With DFT-HSE06, we obtain for RbOH (Cmc21) a calculated electronic band gap of 5.17 eV.
With DFT-r2SCAN, we obtain for tetragonal barium molybdate(VI) a modulus of rigidity (G) of 26 GPa and a Young's modulus E of 68 GPa.
Calculations on the gadolinium cobalt iridium boride GdCo2IrB2 (Cmmm) with DFT-r2SCAN yield a modulus of rigidity (G) of 134.3 GPa and a Young's modulus E of 335 GPa.
Calculations on the potassium sodium iron oxide KNaFe2O4 (Pc) with DFT-PBE yield a maximum on-site magnetic moment of 3.19 Bohr magnetons, a magnetic polarization J of 0.00 T and an energy gain of the FM state over the most stable alternative spin configuration of -634 meV per magnetic atom.
Calculations on the Sr-Ir-Cu compound Sr2Ir3Cu7 (P6/mmm) with DFT-r2SCAN yield a volumetric mass density of 10.13 g/cc, a cohesion energy of 4.45 eV atom⁻¹ and a total density of states (TDOS) at EF of 0.547 per eV per atom.
Experiment gives NaFeO2 (Pna21) a density of 3.36 g/cm³ (β, orthorhombic, calculated from X-ray cell). Calculations on NaFeO2 (sodium ferrite) (Pna21) with r2SCAN+U yield a volumetric mass density of 3.39 g/cc and an E_hull (compound itself excluded from the hull) of -53 meV atom⁻¹.
With DFT-r2SCAN, we obtain for K3Mg2SbO6 (C2/m) a volumetric mass density of 4.08 g/cc, an E_hull (compound itself excluded from the hull) of 17 meV atom⁻¹ and a cohesion energy of 4.26 eV atom⁻¹.
When Rb2CO3 (P21/c) is measured, the density is 3.545 g/cm³. With r2SCAN+rVV10, we obtain for Rb2CO3 (Pnma) a volumetric mass density of 3.72 g/cc, an E_hull (compound itself excluded from the hull) of -288 meV atom⁻¹ and a cohesion energy of 4.91 eV atom⁻¹.
Calculations on the cesium cobalt fluoride CsCoF4 (P4/mmm) with r2SCAN+U yield a formation energy per atom of -2.54 eV atom⁻¹.
Calculations on CaHfO3 (calcium hafnium oxide) (R-3) with DFT-PBE yield a volumetric mass density of 6.41 g/cc, an E_hull (compound itself excluded from the hull) of 15 meV atom⁻¹ and a cohesion energy of 6.86 eV atom⁻¹.
With DFT-r2SCAN, we obtain for the Pd-Zn compound Pd3Zn4 (Immm) a mean atomic volume of 13.9 A^3/atom.
Calculations on Ni3O4 (Cmmm) with PBE+U yield a calculated smallest direct band-gap energy Eg,dir of 1.51 eV.